Crystal; Symmetry; Case; Method; Result
Ba2ZrTiO6; #123; applied [001]–[110] shear of +1.5%; DFT (PBE); electron effective mass m* 0.64 m_0
YAl2N3; #36; -1% strain applied along the [010] axis; DFT (PBEsol); "orientationally averaged effective hole mass (harmonic average) 1.226 m_0; strain energy 0.653 meV/atom; uniaxial stress (+ tensile, − compressive) -1.633 GPa"
MnFePtNi5; P4/mmm; -; MACE-MPA-0 (machine-learned potential); "Voigt–Reuss–Hill shear modulus 95.47 GPa; polycrystalline Young's modulus (Hill) 246.8 GPa; single-crystal elastic constant C11 289.6 GPa; single-crystal elastic constant C12 153.3 GPa; single-crystal elastic constant C13 158.0 GPa; single-crystal elastic constant C33 269.1 GPa"
CaZn2Cu3; #65; +3% strain along [100], no Poisson relaxation; SevenNet-0 (machine-learned potential); "strain energy 3.620 meV/atom; uniaxial stress (+ tensile, − compressive) 2.337 GPa"
Lu2Ni3Si5; #72; -; r2SCAN meta-GGA; average DOS within approximately ±0.4 eV of the Fermi level 0.257 states/eV per atom
CuPt-ordered Ga2PAs; #160; -; GFN1-xTB (tight binding); volume 23.2 Å^3/atom
ZrNbCrN3; #44; -1.5% (001) biaxial strain; DFT (PBEsol); volume 10.2 Å^3/atom
LiAg2Al; P4/mmm; +1.5% biaxial strain in the (001) plane, other dimensions held; MACE-MPA-0 (machine-learned potential); min. optical phonon freq. at Γ (imag. as negative) 74.29 1/cm